| compound | symmetry | functional | remark | calculated band-gap energy [eV] | experiment |
|---|---|---|---|---|---|
| Li₃SrNbN₃ | R-3, #148 | r²SCAN | - | 2.59 | - |
| Eu2Ni2Si | Immm | HSE06 | - | 0.00 | - |
| Li₃Tb₂HoSe₆ | C2/m, #12 | HSE06 | 4f levels left out | 2.33 | - |
| Ca₄PBr₅ | C2/m, #12 | r²SCAN+rVV10 | - | 2.32 | - |
| copper(I) bromide | Fm-3m, #225 | HSE06 | - | 1.99 | CuBr (phase not stated): band gap = 3.07 eV (low temperature, exciton energy plus binding energy, exciton spectroscopy) |
| BaNi₂Sb₂ | I4/mmm, #139 | HSE06 | - | 0.00 | - |
| Li3(SO3)(OH) | P21/m | HSE06 | - | 6.60 | - |
| Pb4O(BO3)(PO4) | P21/c | HSE06 | - | 3.91 | - |